r2SCAN predicts that YScTa2O8 [P2] (-0.75% biaxial strain in the (010) plane) has a lattice constant a of 4.936 Å, a lattice constant b of 5.730 Å, a lattice constant c of 5.162 Å, a density of 7.105 g/cm³, a mean distance to the nearest neighbour of 1.963 Å and a shortest distance from O to its first shell of neighbours of 1.885 Å.